{"compound": "dimerized Si(100) (2×1) with a monolayer of H, one on each dimer atom", "system": "C atom (in C11H21O2; bonded to H and 2 C) of reacted 2,2,6,6-tetramethyl-3,5-heptanedione (enol) (turned into C11H21O2 (with H from the slab, on Si)), θ = 0.42 nm⁻²", "method": "r2SCAN ΔSCF on r2SCAN+rVV10 geometries", "remark": "its lab check passed, but had no case like this; other products may be lower", "BE(C 1s) relative to E_vac of the surface prior to adsorption (single-line experimental calibration) [eV]": 288.39}
{"compound": "α-cristobalite SiO2(101) slab with single (Q3) silanols at a coverage of 4.9 nm⁻²", "system": "C atom (in C3H9Al; bonded to 3 H and Al; C-Al 1.96 Å; one of 2 alike) of the adsorbed product of the step O-SiMe3* + Al2Me6 → O-Al2Me5* + SiMe4 (earlier: SiMe3(NMe2) binds at O-H and loses NMe2 as HNMe2), θ = 0.61 nm⁻²", "method": "PBEsol ΔSCF on r2SCAN+rVV10 geometries", "remark": "its lab check passed, but had no case like this; the product may have lower forms", "BE(C 1s) relative to E_vac of the surface prior to adsorption (single-line experimental calibration) [eV]": 289.11}
{"compound": "bare Ru(0001)", "system": "C atom (in CH3; bonded to 3 H, and to 3 Ru of the surface) of reacted Pt(MeCp)Me3 (split into C2H6Pt (on Ru), C6H7 (on Ru) and CH3 (on Ru)), coverage 0.99 per nm²", "method": "PBEsol ΔSCF on r2SCAN+rVV10 geometries", "remark": "its lab check passed, but had no case like this; other products may be lower", "Fermi-referenced C 1s XPS binding energy calibrated to a single measured peak [eV]": 284.33}
{"compound": "amorphous HfO2 with 6.7 OH per nm²", "system": "C atom (bonded to 2 H, N and C) of intact adsorbed BuNH2, coverage 0.84 per nm²", "method": "r2SCAN ΔSCF on r2SCAN+rVV10 geometries", "remark": "its lab check passed, but had no case like this; one small patch, and a learned potential made the glass", "BE(C 1s) relative to E_vac of the surface prior to adsorption (single-line experimental calibration) [eV]": 290.66}
{"compound": "hydroxyl-terminated α-Al2O3(0001) at a bridging OH coverage of 15.3 nm⁻²", "system": "C atom (in C12H30HfN3; bonded to 3 H and C; one of 6 alike) of the adsorbed product of the step O-H* + Hf(NEt2)4 → O-Hf(NEt2)3* + HNEt2, θ = 0.73 nm⁻²", "method": "r2SCAN ΔSCF on r2SCAN+rVV10 geometries", "remark": "its lab check passed, but had no case like this; the product may have lower forms", "BE(C 1s) relative to E_vac of the surface prior to adsorption (single-line experimental calibration) [eV]": 288.68}
{"compound": "bare amorphous InGaZnO4 substrate", "system": "C atom (bonded to O, and to O and Ga of the surface) of intact adsorbed CO, θ = 0.86 nm⁻²", "method": "PBEsol ΔSCF on r2SCAN+rVV10 geometries", "remark": "its lab check passed, but had no case like this; one small patch, and a learned potential made the glass; a bond of the surface opens", "BE(C 1s) relative to E_vac of the surface prior to adsorption (single-line experimental calibration) [eV]": 292.95}
{"compound": "Mo(110) with one threefold-site O atom per two top-layer Mo atoms (2×1 periodicity)", "system": "C atom (in C2H5O; bonded to 3 H and C) of reacted Si(OEt)4 (split into C6H15O3Si (on Mo and O) and C2H5O (on Mo)), θ = 0.89 nm⁻²", "method": "r2SCAN ΔSCF on r2SCAN+rVV10 geometries", "remark": "its lab check passed, but had no case like this; other products may be lower", "Fermi-referenced C 1s XPS binding energy calibrated to a single measured peak [eV]": 284.93}